Simulation summary

Task: estimate the LAK on r²SCAN geometries result for MgZnO2 (Pmc21) with Mo on 12.5% of the Zn sites (2.6×10²¹ cm⁻³) (ordered alloy, periodic array of neutral dopants, at the undoped r2SCAN lattice, site symmetry m, no spin-orbit coupling) (remark: not checked against measurements; the host is distorted throughout the cell; another form is close in energy, and other methods may prefer it; the valence band edge is ill-defined).
Answer: calculated mean energy of the minority-spin impurity band in the gap (above the valence band edge) 1.79 eV, calculated bottom of the minority-spin impurity band in the gap (above the valence band edge) 1.29 eV, calculated top of the minority-spin impurity band in the gap (above the valence band edge) 1.97 eV, filling of the minority-spin impurity band in the gap 100 %, share on Mo of the minority-spin impurity band in the gap 3 % and share on Mo's neighbors of the minority-spin impurity band in the gap 2 %

Task: estimate the LAK on r²SCAN geometries result for SiGe:Cd (F-43m, N_Cd = 7.3×10²⁰ cm⁻³, 3.12% of Ge sites) (periodically doped ordered alloy, neutral impurities, r2SCAN cell parameters from before doping, excluding SOC) (remark: not checked against measurements; its carriers are neither clearly free nor bound; the valence band edge is ill-defined).
Answer: calculated mean energy of the minority-spin impurity band in the gap (above the valence band edge) 0.18 eV, calculated bottom of the minority-spin impurity band in the gap (above the valence band edge) 0.02 eV, calculated top of the minority-spin impurity band in the gap (above the valence band edge) 0.45 eV, filling of the minority-spin impurity band in the gap 23 %, share on Cd of the minority-spin impurity band in the gap 16 % and share on Cd's neighbors of the minority-spin impurity band in the gap 26 %

Task: estimate the r2SCAN result for InP:Sn (F-43m, N_Sn = 6.1×10²⁰ cm⁻³, 3.12% of P sites) (neutral dopants in a periodic supercell, lattice constants fixed at the undoped r2SCAN+rVV10 values, without SOC) (remark: not checked against measurements; its carriers are neither clearly free nor bound; the valence band edge is ill-defined).
Answer: calculated mean energy of the minority-spin impurity band in the gap (above the valence band edge) 0.14 eV, calculated bottom of the minority-spin impurity band in the gap (above the valence band edge) 0.00 eV, calculated top of the minority-spin impurity band in the gap (above the valence band edge) 0.31 eV, filling of the minority-spin impurity band in the gap 71 %, share on Sn of the minority-spin impurity band in the gap 22 % and share on Sn's neighbors of the minority-spin impurity band in the gap 18 %